Calculated properties

r²SCAN predicts that Mg3Co2Ga3 (space group Pnma) has a Co–Ga nearest-neighbor distance of 2.30 Å and a Mg–Ga nearest-neighbor distance of 2.79 Å.

r2SCAN+rVV10 predicts that Rb2K3AuP2 (space group P63/mmc) has an Au–P nearest-neighbor distance of 2.38 Å, a K–Au nearest-neighbor distance of 3.26 Å, a K–P nearest-neighbor distance of 3.29 Å and a Rb–P nearest-neighbor distance of 3.38 Å.

r²SCAN gives EuBiO2(NO3) (space group Cm) a N–O nearest-neighbor distance of 1.26 Å, a Bi–O nearest-neighbor distance of 2.20 Å and a Eu–O nearest-neighbor distance of 2.42 Å.

r²SCAN predicts that Cs2Np3O8(SeO3)2 (space group P-1) has a Se–O nearest-neighbor distance of 1.69 Å, a Np–O nearest-neighbor distance of 1.78 Å and a Cs–O nearest-neighbor distance of 3.02 Å.

r²SCAN predicts that Mg3Ir2Ga9 (space group Immm) has a shortest Ga–Ga distance of 2.55 Å, an Ir–Ga nearest-neighbor distance of 2.58 Å, a Mg–Ir nearest-neighbor distance of 2.84 Å and a Mg–Ga nearest-neighbor distance of 2.94 Å.

r2SCAN+rVV10 predicts that Cu2PdF8 (space group C2/m) has a Cu–F nearest-neighbor distance of 1.85 Å and a Pd–F nearest-neighbor distance of 1.93 Å.

r²SCAN predicts that Y12Co6Pb (space group Im-3) has a shortest Co–Co distance of 2.15 Å, an Y–Co nearest-neighbor distance of 2.71 Å and an Y–Pb nearest-neighbor distance of 3.50 Å.

r²SCAN predicts that NbPdZn2 (space group P4/mmm) has a Pd–Zn nearest-neighbor distance of 2.62 Å and a Nb–Zn nearest-neighbor distance of 2.80 Å.

r²SCAN predicts that K2ZrF6 (space group Cmcm) has a Zr–F nearest-neighbor distance of 2.04 Å and a K–F nearest-neighbor distance of 2.70 Å.

r²SCAN predicts that LaAu9In2 (space group R-3m) has a shortest Au–Au distance of 2.74 Å, an Au–In nearest-neighbor distance of 3.21 Å and a La–Au nearest-neighbor distance of 3.26 Å.

r2SCAN+rVV10 gives K2Pu2SnS6 (space group C2/m) a Sn–S nearest-neighbor distance of 2.57 Å, a Pu–S nearest-neighbor distance of 2.78 Å and a K–S nearest-neighbor distance of 3.18 Å.

r²SCAN predicts that Ir3In4 (space group R-3m) has an Ir–In nearest-neighbor distance of 2.71 Å.

r²SCAN predicts that Ca3Au2Al9 (space group Immm) has an Au–Al nearest-neighbor distance of 2.60 Å, a shortest Al–Al distance of 2.67 Å and a Ca–Al nearest-neighbor distance of 3.14 Å.

r²SCAN gives Cr2GeSe4 (space group Pnma) a Cr–Se nearest-neighbor distance of 2.47 Å and a Ge–Se nearest-neighbor distance of 2.48 Å.

r²SCAN predicts that Ni5CuAl4 (space group P4/mmm) has a Ni–Al nearest-neighbor distance of 2.43 Å and a Ni–Cu nearest-neighbor distance of 2.45 Å.

r²SCAN predicts that BaPd(PO4)2 (space group R-3) has a P–O nearest-neighbor distance of 1.52 Å, a Pd–O nearest-neighbor distance of 1.99 Å and a Ba–O nearest-neighbor distance of 2.84 Å.

r2SCAN+U gives BiCrSbO6 (space group P42nm) a Cr–O nearest-neighbor distance of 1.98 Å, a Sb–O nearest-neighbor distance of 1.99 Å and a Bi–O nearest-neighbor distance of 2.19 Å.

r²SCAN gives Y6Zn5In (space group Immm) an Y–Zn nearest-neighbor distance of 3.07 Å and an Y–In nearest-neighbor distance of 3.17 Å.

r²SCAN gives Mg3Ag7Zn2 (space group I4/mmm) an Ag–Zn nearest-neighbor distance of 2.81 Å, a Mg–Ag nearest-neighbor distance of 2.81 Å and a shortest Ag–Ag distance of 2.91 Å.

r²SCAN gives Ba4Pd3Ga (space group Pmm2) a Pd–Ga nearest-neighbor distance of 2.59 Å, a shortest Pd–Pd distance of 2.89 Å, a Ba–Pd nearest-neighbor distance of 3.22 Å and a Ba–Ga nearest-neighbor distance of 3.32 Å.

r2SCAN+U predicts that K2BaPu3O12 (space group P-1) has a Pu–O nearest-neighbor distance of 1.79 Å, a K–O nearest-neighbor distance of 2.72 Å and a Ba–O nearest-neighbor distance of 2.88 Å.

r²SCAN gives LaPdCuIn (space group R3m) a Cu–In nearest-neighbor distance of 2.70 Å, a Pd–In nearest-neighbor distance of 2.76 Å and a La–Cu nearest-neighbor distance of 2.91 Å.

r²SCAN predicts that BaSbTeO6 (space group P312) has a Sb–O nearest-neighbor distance of 2.00 Å, a Te–O nearest-neighbor distance of 2.06 Å and a Ba–O nearest-neighbor distance of 2.73 Å.

r2SCAN+rVV10 predicts that CsRbCuAs (space group Ama2) has a Cu–As nearest-neighbor distance of 2.32 Å, a Rb–Cu nearest-neighbor distance of 3.52 Å and a Cs–Cu nearest-neighbor distance of 3.58 Å.